First-principles data

carbon at the Σ5 [001](210) symmetrical tilt grain boundary in fcc copper, interstitially segregated, 1.17 solute atoms per square nanometre by DFT (r2SCAN) → min. C-Cu interatomic distance, d_min 2.05 Å, q_Bader(C solute) -0.99 e, normal expansion relative to the clean grain boundary 0.04 Å